Simulation summary

| crystal | symmetry | system | functional | remark | result |
|---|---|---|---|---|---|
| ordered Ga0.875Al0.125As | F-43m | point defect Sb_Ga, chemically ordered alloy, 4a site, 4 As neighbors, mean bond length 2.46 Å, elemental reservoirs | rev-vdW-DF2 with HSE06 band edges | not checked against measurements | defect formation energy E^f for a mid-gap Fermi level 2.32 eV; equilibrium charge state for a mid-gap Fermi level 1 e |
| InAl3P4 | P-43m | interstitial Ru, an ordered alloy, with the pure elements as reservoirs | r²SCAN with HSE06 band edges | a lower state may be missing; not checked against measurements | defect formation energy E^f for a mid-gap Fermi level 2.44 eV; equilibrium charge state for a mid-gap Fermi level 1 e |
| In4AsP3 | P-43m | interstitial Li, an ordered alloy, with the pure elements as reservoirs | HSE06 hybrid DFT | a lower state may be missing; not checked against measurements | defect formation energy E^f for a mid-gap Fermi level -0.95 eV; equilibrium charge state for a mid-gap Fermi level 1 e; formation energy in the +1 charge state with the Fermi level at the valence band maximum -1.52 eV |
| monoclinic arsenic selenide | - | point defect Ag_As, at the 4e position coordinated by 3 Se atoms, mean bond length 2.42 Å, using elemental reservoirs | HSE06 hybrid DFT | not checked against measurements | defect formation energy E^f for a mid-gap Fermi level 0.97 eV; equilibrium charge state for a mid-gap Fermi level 0.00 e; formation energy in the +2 charge state with the Fermi level at the valence band maximum -0.15 eV; formation energy in the 0 charge state with the Fermi level at the valence band maximum 0.97 eV; formation energy in the -2 charge state with the Fermi level at the valence band maximum 3.53 eV |
| GaAl3P4 | P-43m | As on P's site, an ordered alloy, with the pure elements as reservoirs | r²SCAN with HSE06 band edges | not checked against measurements | defect formation energy E^f for a mid-gap Fermi level 0.26 eV; equilibrium charge state for a mid-gap Fermi level 0.00 e |
| ordered Hf0.5Zr0.5O2 | Cmmm | point defect H_i, atoms exchanged with reservoirs of the pure elements | HSE06 hybrid DFT | a lower state may be missing; not checked against measurements | defect formation energy E^f for a mid-gap Fermi level -0.15 eV |
| MgAl2O4 spinel | Fd-3m | Y on Mg's site, with the pure elements as reservoirs | r²SCAN with HSE06 band edges | not checked against measurements | defect formation energy E^f for a mid-gap Fermi level -0.52 eV; equilibrium charge state for a mid-gap Fermi level 1 e |
| zincblende zinc sulphide | - | point defect Ge_Zn, atoms exchanged with reservoirs of the pure elements | rev-vdW-DF2 with HSE06 band edges | not checked against measurements | defect formation energy E^f for a mid-gap Fermi level 2.28 eV; equilibrium charge state for a mid-gap Fermi level 0.00 e |